{"compound": "ScV4N5", "space_group": "P4/mmm", "method": "MACE-MPA-0 (machine-learned potential)", "second-order elastic constant C11 [GPa]": 68.15, "second-order elastic constant C12 [GPa]": 170.1, "second-order elastic constant C13 [GPa]": 87.49, "second-order elastic constant C33 [GPa]": 230.3, "second-order elastic constant C44 [GPa]": 7.71}
{"compound": "MgZnCdO3", "space_group": "Cm", "method": "LDA", "CBM effective mass [m_e]": 0.13}
{"compound": "indium(I) chloride (InCl)", "system": "two-dimensional (2D) nanosheet", "method": "rSCAN", "CBM depth below vacuum [eV]": 2.49}
{"compound": "titanium monosilicide (TiSi)", "space_group": "Cmmm", "system": "(010) surface plane, t_film = 4.1 Å", "method": "GGA-PBE", "remark": "doubtful: it includes the strain energy of another functional's geometry", "surface formation energy [J/m²]": 1.00}
{"compound": "Cs7RbPb2Cl12", "space_group": "R32", "method": "GGA-PBE", "CBM effective mass [m_e]": 1.36}
{"compound": "ZrTiSi2", "space_group": "Pmn21", "system": "Al substituting for Si (next to 2 Si, 4 Ti and 3 Zr), 1 in 16", "method": "r2SCAN+rVV10", "remark": "doubtful: it includes the strain energy of another functional's geometry", "substitution energy E_sub [eV]": 0.81}
{"compound": "BaSrScNbO6", "space_group": "P4/nmm", "method": "revPBE", "remark": "doubtful: it includes the strain energy of another functional's geometry", "formation enthalpy [eV atom⁻¹]": -3.05}
{"compound": "Sr2ZrSnO6", "space_group": "I4/m", "system": "N substituting for O (6-fold site), 16.7% N", "method": "HSEsol", "calculated max. energy gap near E_F [eV]": 3.421, "net spin magnetic moment per cell [Bohr magnetons]": 1, "maximum local spin moment [Bohr magnetons]": 0.596}
{"compound": "copper (Cu)", "system": "(001)-oriented film, approximately 7 Å thick, with Sb on the outermost Cu sites", "method": "GGA-PBEsol", "nearest-neighbor distance averaged over all atoms [Å]": 2.525, "vertical distance between the top and bottom atoms [Å]": 6.528, "nearest-neighbor distance between a substituted site and the rest of the film [Å]": 2.975}
{"compound": "Mg2ScGa3O8", "space_group": "Cm", "system": "Ga-site Al (Al_Ga) (site 3 of 3), 1 of 6 replaced", "method": "GGA-PBE", "substitution energy E_sub [eV]": -3.00}
{"compound": "high-temperature clinoenstatite (MgSiO3)", "space_group": "C2/c", "system": "(001) surface, 5.0 Å film", "method": "revPBE", "remark": "doubtful: it includes the strain energy of another functional's geometry", "surface formation energy [J/m²]": 0.95}
{"compound": "fluorite-type platinum dialuminide", "method": "GGA-PBE", "mean density of states in a window of roughly ±0.2 eV centred on E_F [states/eV per atom]": 0.391, "avg. Fermi velocity v_F [10⁵ m/s]": 9.928}
{"compound": "zinc-blende Si0.5Ge0.5 (110) surface", "space_group": "F-43m", "system": "H-terminated 17.8 Å slab", "method": "r²SCAN", "CBM depth below vacuum [eV]": 3.48}
{"compound": "zirconium monocarbide (ZrC)", "space_group": "P6_3/mmc", "system": "C-site B (B_C), 1 of 16 replaced", "method": "LDA", "remark": "doubtful: it includes the strain energy of another functional's geometry", "substitution energy E_sub [eV]": 1.65}
{"compound": "TaAsP (100) surface", "space_group": "C2/m", "system": "t_film = 8.0 Å", "method": "r²SCAN", "surface formation energy [J/m²]": 1.46}
{"compound": "PbGe", "space_group": "F-43m", "method": "GGA-PBE", "cell parameter a [Å]": 6.449}
{"compound": "CoPtAuCu (110) surface", "space_group": "Pmm2", "system": "t_film = 4.4 Å", "method": "GGA-PBEsol", "remark": "doubtful: it includes the strain energy of another functional's geometry", "surface formation energy [J/m²]": 1.95}
{"compound": "Li3SbSe3", "space_group": "R-3", "method": "GGA-PBE", "formation enthalpy [eV atom⁻¹]": -0.89}
{"compound": "HfTi4VN6", "space_group": "P3m1", "method": "PET-MAD-S 1.6 (machine-learned potential)", "second-order elastic constant C44 [GPa]": 186.7, "isotropic Poisson ratio (VRH)": 0.255}
{"compound": "VMoN2", "space_group": "P-6m2", "system": "neutral missing vanadium atom (Va_V), supercell size: 32 atoms, reference: pure elements", "method": "PET-OMAD-S (machine-learned potential)", "E_f [eV]": 3.30}
{"compound": "Ge7C", "space_group": "Cm", "system": "Al substituting for Ge (site 6 of 7), 7.14% Al", "method": "GGA-PBEsol", "mean density of states in a window of roughly ±0.4 eV centred on E_F [states/eV per atom]": 0.143}
{"compound": "zinc silicon nitride (ZnSiN2)", "space_group": "R3m", "method": "PET-OMAD-S (machine-learned potential)", "volume [Å^3/atom]": 10.5}
{"compound": "dihafnium silicide (Hf2Si)", "space_group": "I4/mcm", "system": "neutral missing Hf atom (v_Hf), 24 atoms/cell", "method": "LDA", "average outward movement of the atoms coordinating the defect site [Å]": -0.002, "displacement d_max of the most displaced host atom [Å]": 0.156}
{"compound": "TaNbO5", "space_group": "P21/m", "system": "(010) surface, 3.9 Å film", "method": "LDA", "ionization potential (IP) [eV]": 6.86}